Calculated properties

[ωB97X-D3(BJ)] gaseous AlHCl2, name: dichlorohydridoaluminium: zero-point energy = 0.274 eV
[ωB97X-D3(BJ)] gaseous TiCl3(NEtMe)⁺, doublet, cation of: trichloro(ethylmethylamido)titanium (remark: the ion is at best metastable): zero-point energy = 3.120 eV
[ωB97X-D3(BJ)] gaseous SiS2⁻, doublet, anion of: silicon disulfide: zero-point energy = 0.092 eV
[ωB97X-D3(BJ)] gaseous C2Cl4⁻, doublet, anion of: tetrachloroethylene: zero-point energy = 0.357 eV, lowest harmonic wavenumber = 41 cm-1, highest harmonic wavenumber = 1653 cm-1
[ωB97X-D3(BJ)] gaseous FeI(CO)2⁺, quintet, cation of: dicarbonyliodoiron: zero-point energy = 0.424 eV, lowest harmonic wavenumber = 41 cm-1, highest harmonic wavenumber = 2342 cm-1
[ωB97X-D3(BJ)] gaseous Ir(OH)⁺, quartet, cation of: hydroxoiridium: zero-point energy = 0.333 eV
[ωB97X-D3(BJ)] gaseous CrO2H(OiPr)⁺, doublet, rearranged, cation of: hydrido(isopropoxo)dioxochromium: zero-point energy = 3.149 eV
[ωB97X-D3(BJ)] gaseous Ru(EtCp)2, name: bis(ethylcyclopentadienyl)ruthenium: zero-point energy = 7.763 eV
[ωB97X-D3(BJ)] gaseous CF3CH=CHF⁺, doublet, cation of: (E)-1,3,3,3-tetrafluoropropene: zero-point energy = 1.344 eV
[ωB97X-D3(BJ)] gaseous GeMe(vinyl)⁺, doublet, cation of: methyl(vinyl)germanium: zero-point energy = 2.126 eV
[ωB97X-D3(BJ)] gaseous SiCpF3⁻, doublet, anion of: (cyclopentadienyl)trifluorosilane (remark: the ion is at best metastable): zero-point energy = 2.464 eV
[ωB97X-D3(BJ)] gaseous MgCl(OH)⁻, doublet, anion of: chloro(hydroxo)magnesium: zero-point energy = 0.358 eV